diamond cubic Si, Ge–C complex (Ge_Si–C_i), charge +1, spin 1/2, about Cs symmetry, nucleus: Si with 4 Si at 2.29 to 2.36 Å, 3.39 Å from the atom with the most spin, mean of 2 alike / HSE06 (remark: sensitive to the k-mesh) / local spin population from Voronoi analysis 0.041 electrons / spin-up minus spin-down s occupation in the atom's PAW sphere 0.004 electrons / l = 1 component of the spin population in the atom's PAW sphere 0.018 electrons / d-orbital spin population in the atom's PAW sphere 0.001 electrons
alpha-quartz SiO2 (P3221), As on Si's site next to P on Si's site, charge +1, spin 1/2, about C1 symmetry, nucleus: P with 4 O at 1.52 to 1.54 Å, part of the defect, 3.14 Å from the atom with the most spin / HSE06 (remark: this charge is never the stable one) / local spin population from Voronoi analysis 0.007 electrons / l = 1 component of the spin population in the atom's PAW sphere 0.002 electrons / d-orbital spin population in the atom's PAW sphere 0.007 electrons
4H-SiC (P63mc), Ge on Si's site next to a vacancy of C, 4H polytype, charge -1, spin 1/2, on the hexagonal site of C and the hexagonal site of Si, about C1 symmetry, nucleus: Si with 3 C at 1.89 to 2.00 Å and 1 Si at 2.56 Å, 3.07 Å from the atom with the most spin / HSE06 / local spin population from Voronoi analysis 0.072 electrons / spin-up minus spin-down s occupation in the atom's PAW sphere 0.005 electrons / l = 1 component of the spin population in the atom's PAW sphere 0.010 electrons / d-orbital spin population in the atom's PAW sphere 0.009 electrons
beta-Si3N4 (P63/m), N on Si's site, charge -2, spin 1/2, about C1 symmetry, nucleus: Si with 4 N at 1.71 to 1.74 Å, 2.52 Å from the atom with the most spin / r2SCAN on HSE06 geometries / local spin population from Voronoi analysis 0.019 electrons